Calculated properties

Task: estimate the transition-state theory on ωB97M-V//r2SCAN+rVV10 result for butanethiol adsorbed on amorphous SiO2 with 4.1 Si-CH3 per nm² (1.45 nm² cell) (remark: not checked against measurements; one patch of a glass that a learned potential made; the slab may have a lower form).
Answer: Arrhenius E_des for intact molecular desorption at 250 °C 0.54 eV, log10[k_des,mol (s⁻¹)] at 150 °C 10.3, log10[k_des,mol (s⁻¹)] at 250 °C 11.6, log10[k_des,mol (s⁻¹)] at 350 °C 12.4 and log10[k_des,mol (s⁻¹)] at 450 °C 13.0

Q: What does transition-state theory on optB88-vdW//r2SCAN+rVV10 give for butylamine adsorbed on clean (0001) facet of Ru (A = 1.01 nm² per cell) (remark: not checked against measurements)?
A: The Arrhenius E_des for intact molecular desorption at 250 °C is 1.58 eV, the log10[k_des,mol (s⁻¹)] at 150 °C is -0.7, the log10[k_des,mol (s⁻¹)] at 250 °C is 2.9, the log10[k_des,mol (s⁻¹)] at 350 °C is 5.3 and the log10[k_des,mol (s⁻¹)] at 450 °C is 7.1.

Task: estimate the transition-state theory on r2SCAN+rVV10 result for tetrakis(dimethylamido)hafnium adsorbed on a full inhibitor layer of hexafluoroacetylacetone (enol) (bound by Hhfac + NH2* → C5HO2F6* + NH3; 1.7 per nm²) on amorphous Si3N4 with 4.3 NH2 and 4.3 NH per nm² (1.16 nm² cell) (remark: not checked against measurements; one patch of a glass that a learned potential made; the slab has a lower form; with estimated vibrations).
Answer: Arrhenius E_des for intact molecular desorption at 250 °C 0.64 eV, log10 of the pre-exponential for desorption of the adsorbed molecule without reaction, in s⁻¹, at 250 °C 19.1, log10[k_des,mol (s⁻¹)] at 150 °C 11.4 and log10[k_des,mol (s⁻¹)] at 250 °C 12.9

Task: estimate the transition-state theory on r2SCAN+rVV10 result for trimethylgallium adsorbed on a full inhibitor layer of aniline (bound by aniline + OH* → C6H6N* + H2O; 4.5 per nm²), less one molecule per cell, on amorphous Al₂O₃ with 7.2×10¹⁴ OH/cm² (A = 1.11 nm² per cell) (remark: not checked against measurements; one patch of a glass that a learned potential made; the slab has a lower form; with estimated vibrations).
Answer: Arrhenius E_des for intact molecular desorption at 250 °C 0.83 eV, log10 of the pre-exponential for desorption of the adsorbed molecule without reaction, in s⁻¹, at 250 °C 16.1, log10[k_des,mol (s⁻¹)] at 150 °C 6.2, log10[k_des,mol (s⁻¹)] at 250 °C 8.1 and log10[k_des,mol (s⁻¹)] at 350 °C 9.4

Q: What does transition-state theory on optB88-vdW//r2SCAN+rVV10 give for MoOF4 adsorbed on a full inhibitor layer of acetylacetone (enol) (bound by Hacac → C5H7O2* + ½ H2; 2.7 per nm²), less one molecule per cell, on clean (110) facet of W (A = 1.48 nm² per cell) (remark: not checked against measurements; its electronic state is in doubt; with estimated vibrations)?
A: The Arrhenius E_des for intact molecular desorption at 400 °C is 4.02 eV, the log10[k_des,mol (s⁻¹)] at 250 °C is -20.3, the log10[k_des,mol (s⁻¹)] at 400 °C is -11.6 and the log10[k_des,mol (s⁻¹)] at 550 °C is -6.1.

Q: What does transition-state theory on optB88-vdW//r2SCAN+rVV10 give for H2O adsorbed on a full inhibitor layer of butylphosphonic acid (bound by BuPO3H2 + OH* → PC4H10O3* + H2O; 3.3 per nm²) on amorphous HfO₂ with 6.7×10¹⁴ OH/cm² (A = 1.19 nm² per cell) (remark: r2SCAN+rVV10 missed its lab check on layers' densities and losses; includes a rearrangement of the surface; one patch of a glass that a learned potential made)?
A: The Arrhenius E_des for intact molecular desorption at 250 °C is 0.73 eV, the log10[k_des,mol (s⁻¹)] at 150 °C is 8.4, the log10[k_des,mol (s⁻¹)] at 250 °C is 10.1, the log10[k_des,mol (s⁻¹)] at 350 °C is 11.2 and the log10[k_des,mol (s⁻¹)] at 450 °C is 12.0.

Q: What does transition-state theory on r2SCAN+rVV10 give for tetrakis(dimethylamido)molybdenum adsorbed on a full inhibitor layer of aniline (bound by aniline → C6H6N* + ½ H2; 2.6 per nm²) on clean (110) facet of Mo (A = 1.54 nm² per cell) (remark: not checked against measurements; with estimated vibrations)?
A: The Arrhenius E_des for intact molecular desorption at 250 °C is 0.65 eV, the log10 of the pre-exponential for desorption of the adsorbed molecule without reaction, in s⁻¹, at 250 °C is 18.6, the log10[k_des,mol (s⁻¹)] at 150 °C is 10.9 and the log10[k_des,mol (s⁻¹)] at 250 °C is 12.4.

Task: estimate the transition-state theory on rev-vdW-DF2//r2SCAN+rVV10 result for ethanol adsorbed on clean TiN(100) (A = 1.16 nm² per cell) (remark: not checked against measurements).
Answer: Arrhenius E_des for intact molecular desorption at 250 °C 0.67 eV, log10[k_des,mol (s⁻¹)] at 150 °C 8.7, log10[k_des,mol (s⁻¹)] at 250 °C 10.2, log10[k_des,mol (s⁻¹)] at 350 °C 11.2 and log10[k_des,mol (s⁻¹)] at 450 °C 11.9